HSE06 hybrid DFT run on hexagonal GaN, Be–B complex (Be_Ga–B_Ga), charge 0, spin 1/2, about Cs symmetry, nucleus: Ga with 4 N at 1.94 to 1.98 Å, 4.02 Å from the atom with the most spin, mean of 2 alike (remark: the isotropic part lacks core polarization) finished: isotropic ⁶⁹Ga hyperfine coupling a = 3.42 MHz, axial ⁶⁹Ga hyperfine coupling b (A∥ = a + 2b) = 2.57 MHz